Crystal	Case	Functional	Remark	Result
Al(CH3)3* dissociation into Al(CH3)2* and CH3* on Mo(111)	-	r2SCAN+rVV10//rev-vdW-DF2	the same calculation in rev-vdW-DF2 missed its lab check	transition-state energy relative to the adsorbed reactant 0.44 eV; TS energy vs. gas-phase reactant -3.17 eV
the reaction cyclo[C(CH2CH3)CH2CH2CH2CH2]* → cyclo[C(CH2CH3)CH2CH2CH2CH]* + H* on Ru(10-11)	-	optB88-vdW//rev-vdW-DF2	the same calculation in rev-vdW-DF2 missed its lab check	transition-state energy relative to the adsorbed reactant 0.05 eV
Rh(CH2CHCHCH2)(a) → Rh(CH2CHCCH2)(a) + H(a) on the Rh(111) facet	-	RPBE//rev-vdW-DF2	-	transition-state energy relative to the adsorbed reactant 0.78 eV
reaction N2H4* → 2 NH2* on Mo/N-terminated β-Mo2N(001)	-	RPBE//rev-vdW-DF2	-	transition-state energy relative to the adsorbed reactant 0.24 eV; TS energy vs. gas-phase reactant -0.60 eV
reaction AlH(N(CH3)2)2* → Al(N(CH3)2)2* + H* on Al/Sc-terminated Al3Sc(111)	-	optB88-vdW//rev-vdW-DF2	the same calculation in rev-vdW-DF2 missed its lab check	transition-state energy relative to the adsorbed reactant 0.42 eV; TS energy vs. gas-phase reactant -1.75 eV
elementary step SiH2CH3* → SiHCH3* + H* on the Ru/Si-terminated (110) surface of RuSi in the CsCl structure type	-	RPBE//rev-vdW-DF2	-	transition-state energy relative to the adsorbed reactant 0.66 eV
bond-breaking step that turns adsorbed NiCl2 into adsorbed NiCl plus chlorine adatom on Ni/Si-terminated NiSi(111)	-	r2SCAN+rVV10//rev-vdW-DF2	the same calculation in rev-vdW-DF2 missed its lab check; it probably has a faster way to split	transition-state energy relative to the adsorbed reactant 0.25 eV; TS energy vs. gas-phase reactant -3.80 eV
the reaction Al(CH3CH(CH2)CH3)2(iPr-amd)* → Al(CH3CH(CH2)CH3)2* + iPr-amd* on Al/Co-terminated CoAl(110)	iPr-amd: N,N'-diisopropylacetamidinate	RPBE//rev-vdW-DF2	the reactant is unbound in this method, so this means little	transition-state energy relative to the adsorbed reactant 0.02 eV
the reaction Ir(EtCp)(chd)* → Ir(chd)* + (EtCp)* on Ir(211)	chd: 1,3-cyclohexadiene	RPBE//rev-vdW-DF2	-	transition-state energy relative to the adsorbed reactant 0.08 eV; TS energy vs. gas-phase reactant -1.83 eV
bond-breaking step that turns adsorbed CH3C(CH)NCHCHNC(CH3)CH3 into adsorbed CH3C(CH)NCHCHNC(CH2)CH3 plus hydrogen adatom on Al/Ni-terminated NiAl(110)	-	optB88-vdW//rev-vdW-DF2	the same calculation in rev-vdW-DF2 missed its lab check	transition-state energy relative to the adsorbed reactant 0.90 eV
RuO4* → RuO3* + O* on the Al-terminated RuAl(100) surface	-	RPBE//rev-vdW-DF2	the surface itself rearranges; the barrier may be too low, as DFT didn't follow the whole path	transition-state energy relative to the adsorbed reactant 0.73 eV
the reaction AlH(CH3)2I* → AlH(CH3)I* + CH3* on Al-terminated Al3Ti(110)	-	rev-vdW-DF2	this method missed its lab check; a bond is so stretched that an adsorbate may be little more than its pieces; only an estimate, as no saddle converged	transition-state energy relative to the adsorbed reactant 0.19 eV